crystal  symmetry  system  experiment  functional  remark  result
PbZnSSe  P2/m, monoclinic  -  -  DFT-PBEsol  -  near-Fermi-level density of states (DOS, window half-width ≈ 0.2 eV) 0.205 states/eV per atom
TaPd$_{6}$Al  P4/mmm, tetragonal  -1% uniaxial strain along [001]  -  revTPSS  -  near-Fermi-level density of states (DOS, window half-width ≈ 0.2 eV) 0.141 states/eV per atom
Cu$_{4}$AgAl$_{5}$  P4/mmm, tetragonal  +1.2% uniaxial strain along [110]  -  HSEsol  -  near-Fermi-level density of states (DOS, window half-width ≈ 0.2 eV) 0.252 states/eV per atom; E(ε) − E(0) 1.029 meV/atom; uniaxial tensile stress (negative in compression) 1.974 GPa
TaMoAuAl$_{5}$  Pmm2, orthorhombic  -  -  DFT-r2SCAN  -  near-Fermi-level density of states (DOS, window half-width ≈ 0.2 eV) 0.283 states/eV per atom
BaRh$_{2}$Sn  P6$_{3}$/mmc, hexagonal  -  -  BLYP  -  near-Fermi-level density of states (DOS, window half-width ≈ 0.2 eV) 0.662 states/eV per atom
TiMnCo$_{6}$  P4/mmm, tetragonal  -  -  DFT-r2SCAN  doubtful  near-Fermi-level density of states (DOS, window half-width ≈ 0.2 eV) 0.582 states/eV per atom; spin polarization P close to the Fermi level -63.68 %; largest on-site spin moment 3.598 μB
TiMn$_{2}$In  P4/mmm, tetragonal  on the lattice of TiMn2Al  -  WC  -  near-Fermi-level density of states (DOS, window half-width ≈ 0.2 eV) 0.584 states/eV per atom; Fermi-surface average of v$_{F}$ 2.451 10⁵ m/s; spin polarization P close to the Fermi level -43.77 %; largest on-site spin moment 1.673 μB
Sn$_{2}$As$_{2}$Se  R$\bar{3}$m, rhombohedral  -  -  DFT (LDA)  -  near-Fermi-level density of states (DOS, window half-width ≈ 0.2 eV) 0.514 states/eV per atom
ZrFeCoIn  F$\bar{4}$3m, cubic  -  -  DFT-r2SCAN  -  near-Fermi-level density of states (DOS, window half-width ≈ 0.2 eV) 0.222 states/eV per atom; Fermi-surface average of v$_{F}$ 1.866 10⁵ m/s
Nb$_{2}$MoSe$_{4}$Te$_{2}$  P3m1, trigonal  -  -  DFT (LDA)  -  near-Fermi-level density of states (DOS, window half-width ≈ 0.2 eV) 0.813 states/eV per atom
CoZrNi2Si4  Pmm2  -  -  DFT-r2SCAN  -  near-Fermi-level density of states (DOS, window half-width ≈ 0.2 eV) 0.471 states/eV per atom
MoB4  Immm  -  -  DFT-r2SCAN  -  near-Fermi-level density of states (DOS, window half-width ≈ 0.2 eV) 0.076 states/eV per atom
Zr$_{3}$W$_{3}$Ir$_{2}$  Pmm2, orthorhombic  on the lattice of Zr3Nb3Ir2  -  DFT-HSE06  -  near-Fermi-level density of states (DOS, window half-width ≈ 0.2 eV) 0.552 states/eV per atom
PbCdTe$_{2}$  P4/mmm, tetragonal  -  -  BEEF-vdW  -  near-Fermi-level density of states (DOS, window half-width ≈ 0.2 eV) 0.372 states/eV per atom
Ca3YPt4  I4/mmm  -1.5% uniaxial strain along [001]  -  AM05  -  near-Fermi-level density of states (DOS, window half-width ≈ 0.2 eV) 0.314 states/eV per atom
VNi$_{2}$Si$_{2}$  I4/mmm, tetragonal  -  -  DFT (LDA)  -  near-Fermi-level density of states (DOS, window half-width ≈ 0.2 eV) 0.863 states/eV per atom; largest on-site spin moment 0.000 μB
Sr$_{2}$Ti$_{2}$Sb$_{2}$OF$_{2}$  I4/mmm, tetragonal  +1% biaxial strain in the (001) plane  -  BLYP  -  near-Fermi-level density of states (DOS, window half-width ≈ 0.2 eV) 0.441 states/eV per atom
CuAl2-type AgIn$_{2}$  -  +1.5% uniaxial strain along [001], other dimensions held  -  DFT-PBEsol  -  near-Fermi-level density of states (DOS, window half-width ≈ 0.2 eV) 0.387 states/eV per atom
W3Mo5  Imm2  -  -  HISS  -  near-Fermi-level density of states (DOS, window half-width ≈ 0.2 eV) 0.360 states/eV per atom
CoPd2  Cmcm  -  -  DFT-r2SCAN  -  near-Fermi-level density of states (DOS, window half-width ≈ 0.2 eV) 0.651 states/eV per atom; spin polarization P close to the Fermi level -69.32 %; Voigt–Reuss–Hill shear modulus 64.65 GPa; isotropic Young's modulus in the Voigt–Reuss–Hill (VRH) scheme 172.6 GPa; largest on-site spin moment 2.294 μB; VRH Poisson's ratio 0.335
Nb$_{2}$Co  P$\bar{3}$m1, trigonal  on the lattice of Nb2Ru  -  DFT-r2SCAN  -  near-Fermi-level density of states (DOS, window half-width ≈ 0.2 eV) 0.784 states/eV per atom; spin polarization P close to the Fermi level 24.05 %; largest on-site spin moment 1.654 μB
AuInSTe  R3m, rhombohedral  -  -  PBEsol+SOC  -  near-Fermi-level density of states (DOS, window half-width ≈ 0.2 eV) 0.290 states/eV per atom
Nb$_{4}$Mo$_{3}$Ru$_{2}$  P$\bar{3}$m1, trigonal  -  -  MS-PBEl  -  near-Fermi-level density of states (DOS, window half-width ≈ 0.2 eV) 0.604 states/eV per atom
TiMo$_{5}$  P$\bar{3}$m1, trigonal  -  -  MS2  -  near-Fermi-level density of states (DOS, window half-width ≈ 0.2 eV) 0.525 states/eV per atom
ordered Sc$_{3}$Te$_{0.5}$Se$_{0.5}$  Amm2, orthorhombic  +3% biaxial strain in the (001) plane  -  DFT (LDA)  doubtful: the average over energy may be far from the value at the Fermi level itself, and can even change the other way  near-Fermi-level density of states (DOS, window half-width ≈ 0.2 eV) 1.295 states/eV per atom
HfRu$_{5}$Al$_{4}$  P4/mmm, tetragonal  at 5 GPa  -  M06-SX  -  near-Fermi-level density of states (DOS, window half-width ≈ 0.2 eV) 0.321 states/eV per atom
Sc$_{2}$Hf$_{3}$N$_{4}$  P$\bar{3}$m1, trigonal  -  -  HSEsol  -  near-Fermi-level density of states (DOS, window half-width ≈ 0.2 eV) 0.221 states/eV per atom
HfPdAg  I4mm  -  -  BLYP  -  near-Fermi-level density of states (DOS, window half-width ≈ 0.2 eV) 0.399 states/eV per atom; Fermi-surface average of v$_{F}$ 5.177 10⁵ m/s
VIrCoSn  F-43m  -  -  DFT-r2SCAN  -  near-Fermi-level density of states (DOS, window half-width ≈ 0.2 eV) 0.523 states/eV per atom; Fermi-surface average of v$_{F}$ 2.184 10⁵ m/s; spin polarization P close to the Fermi level 99.97 %; largest on-site spin moment 1.560 μB
FePd$_{3}$  I4/mmm, tetragonal  -  FePd3 (Cu3Au type, Pm-3m): ordered moment 2.72 μB (for Fe, ordered state)  mBEEF  -  near-Fermi-level density of states (DOS, window half-width ≈ 0.2 eV) 0.542 states/eV per atom; Fermi-surface average of v$_{F}$ 3.777 10⁵ m/s; spin polarization P close to the Fermi level -40.94 %; largest on-site spin moment 3.455 μB
Cu$_{2}$GeS$_{3}$  Imm2, orthorhombic  at 10 GPa  -  DFT-PBEsol  -  near-Fermi-level density of states (DOS, window half-width ≈ 0.2 eV) 0.064 states/eV per atom
ordered Ba$_{0.5}$Sr$_{0.5}$IrO$_{3}$  P3m1, trigonal  -  -  MS2  -  near-Fermi-level density of states (DOS, window half-width ≈ 0.2 eV) 0.491 states/eV per atom